* aqueous Si(OH)3-N(CH3)2 + HF + H3O⁺ reaction (Si–N cleavage, SiCN cluster model), associative route in 1 M pre-associated etchant with 3 extra explicit solvent waters: PBE0-D3(BJ)/SMD//B3LYP-D4 (remark: this method missed its lab check; ωB97M-V's Si-N barriers are far below those from measured etch rates) Gibbs energy barrier at 25 °C (largest rise from the reactants or any minimum reached first) 32.6 kJ/mol, log10 of the Eyring rate per bond in s⁻¹ (25 °C, 1 mol/L of preassociated etchant) 7.1
* amorphous InGaZnO4, O atom (bonded to 1 In, 1 Ga and 1 Zn; 3.79 Å from the defect) at an O vacancy holding one H (charge +1; as H on metal; the missing O was bonded to 2 In and 1 Ga; nearest metals Ga at 1.9 Å, In at 2.1 Å, In at 2.7 Å, In at 3.5 Å and In at 3.6 Å): r2SCAN (remark: such values missed their lab check; a learned potential made the glass) quadrupole coupling C_Q of ¹⁷O 4.77 MHz, field-gradient asymmetry η 0.47
* fluorite CeO2, interstitial Cu: DD-RSH-CAM (remark: a lower state may be missing; this method missed its lab check on levels) emission width at 300 K (hole capture at charge +1) 0.70 eV
* amorphous ternary oxide containing gallium and zinc in a mole ratio of 1 to 5, Zn atom (with a share of the trapped electrons; neighbours O at 1.99, 2.00 and 2.12 Å; nearest metal Zn at 2.46 Å; 1.77 Å from the defect) at an O vacancy holding one H (charge -1; as H on metal; the missing O was bonded to 4 Zn; nearest metals Zn at 1.4 Å, Zn at 1.6 Å, Zn at 1.8 Å, Zn at 2.2 Å and Zn at 3.6 Å): r2SCAN (remark: a learned potential made the glass; metals trap two of the electrons, and in HSE06 such forms are almost never as stable as charge +1) gain of s electrons in the atom's sphere (relative to the same atom without the defect) 0.06
* non-crystalline In–Ga–Zn oxide with [In]:[Ga]:[Zn] = 3:1:1, O atom (bonded to 2 In and 2 Ga; 2.50 Å from the defect) at an O vacancy holding one H (charge -1; as H on metal; the missing O was bonded to 3 In and 1 Ga; nearest metals Ga at 1.4 Å, In at 2.0 Å, In at 2.5 Å, In at 3.6 Å and Ga at 3.9 Å): r2SCAN (remark: such values missed their lab check; a learned potential made the glass; metals trap two of the electrons, and in HSE06 such forms are almost never as stable as charge +1) quadrupole coupling C_Q of ¹⁷O 2.31 MHz, field-gradient asymmetry η 0.47
* Sr2Pb3 [P4/mbm], r2SCAN structure: PBEsol ballistic conductance per area (across the (001) plane) 0.276 ×10¹⁵ S/m², ballistic conductance per area (across the (100) plane) 0.339 ×10¹⁵ S/m², ballistic conductance per area (across the (110) plane) 0.321 ×10¹⁵ S/m², ballistic conductance per area (across the (101) plane) 0.347 ×10¹⁵ S/m², ballistic conductance per area (across the (111) plane) 0.355 ×10¹⁵ S/m²
* bare Ru(0001), reaction [C6H17N2Si]* + Ru(dmbd)(CO)3 → [C6H17N2Si]Ru(dmbd)(CO)2* + CO (Ru(dmbd)(CO)3 = tricarbonyl(2,3-dimethylbutadiene)ruthenium) at a full inhibitor layer of bis(dimethylamino)dimethylsilane (bound by SiMe2(NMe2)2 → SiC6H17N2* + ½ H2; 1.9 per nm²), 1.57 nm² cell, gas at 10 Pa: transition-state theory on rev-vdW-DF2//r2SCAN+rVV10 (remark: not checked against measurements; an unconfirmed saddle; with estimated vibrations) log10 of the rate constant of the reaction from the adsorbed state in s⁻¹ (250 °C) -3.4
* reaction 1/4 [CuCl]4(g) + 1/2 H2(g) → Cu(s) + HCl(g): rev-vdW-DF2 (remark: this method missed its lab check, putting depositions too far uphill) electronic reaction energy -0.13 eV, reaction free energy with each gas at 1 bar (200 °C) -0.24 eV, reaction free energy with each gas at 1 bar (300 °C) -0.27 eV, reaction free energy with each gas at 1 bar (400 °C) -0.29 eV
* monoclinic ZrO2, C-for-O substitution, C1-symmetric defect at the 3-fold O site, q = +3: r2SCAN mean distance from C to 2 O neighbours (for the defect's C) 1.391 Å, net spin moment 1 μB
* pristine Mo(110), reaction MoO2Br2 → MoBr* + O* + O* + Br* (in which further bonds part too), 1.12 nm² surface unit cell: r2SCAN+rVV10 (remark: not checked against measurements; other bonds change too) reaction energy (from the separated reactants to the adsorbed products, with the surface annealed) -6.62 eV
* model SiOCH: methylated a-SiO2, 2.8 Si-CH3 nm⁻², 1.4 OH nm⁻², reaction O-H* + RuCpEt(CO)2 → O-RuEt(CO)2* + CpH (RuCpEt(CO)2 = dicarbonyl(cyclopentadienyl)(ethyl)ruthenium), lateral cell area 1.45 nm², under 10 Pa of gas: transition-state theory on HSE06-D3(BJ)//r2SCAN+rVV10 (remark: r2SCAN+rVV10 missed its lab check on sticking probabilities; one patch of a glass that a learned potential made; the slab may have a lower form) log10 of the net rate per site in s⁻¹, ignoring competing reactions (150 °C) -10.1, log10 of the net rate per site in s⁻¹, ignoring competing reactions (250 °C) -7.6, log10 of the net rate per site in s⁻¹, ignoring competing reactions (350 °C) -6.0, log10 of the net rate per site in s⁻¹, ignoring competing reactions (450 °C) -5.1
* wurtzite GaN(0001) film sandwiched between two Rh(111) electrodes under short-circuit boundary conditions, 8 cation planes thick, fcc Rh strained to fit the film, abrupt single-domain model, at the interface that the polarization points away from: r2SCAN+rVV10 (remark: not checked against measurements) areal density of contacts from the film's N to the electrode's Rh 11.4 per nm², shortest length of contacts from the film's N to the electrode's Rh 2.11 Å, mean length of contacts from the film's N to the electrode's Rh 2.12 Å, areal density of contacts from the film's Ga to the electrode's Rh 26.6 per nm², shortest length of contacts from the film's Ga to the electrode's Rh 2.68 Å, mean length of contacts from the film's Ga to the electrode's Rh 3.02 Å
* acetylacetone (enol) adsorbed on bare monoclinic WO3(001), coverage 0.92 per nm², intact: ωB97M-V//r2SCAN+rVV10 adsorption energy (negative if bound) -1.42 eV
* initially bare cubic TaN(100), after adsorbing 20.8 Cl per nm², 0.77 nm² cell: r2SCAN+rVV10 (remark: a rebuilt layer, which a real surface needn't reach; r2SCAN+rVV10's magnetism here may be an artefact; the slab may be too thin; the starting surface has a lower form) work function 5.95 eV, change in work function from the unmodified surface 2.83 eV
* N on O's site in amorphous In-Ga-Zn oxide (In:Ga:Zn = 10:1:1), at an O site originally bonded to Ga at 1.86 Å, In at 2.18 Å, In at 2.24 Å, In at 2.28 Å, Fermi level at the conduction band minimum, against ½N2 and ½O2: r2SCAN (remark: a learned potential made the glass; not checked against measurements, and a related check on crystals missed; a single hole may be bound too weakly; one site in one model) formation energy (charge 0) 4.86 eV
* gaseous RuCpH, name: (cyclopentadienyl)hydridoruthenium: ωB97M-V without VV10//ωB97X-D3(BJ) (remark: not checked against measurements) mean static electronic polarizability 12.9 Å³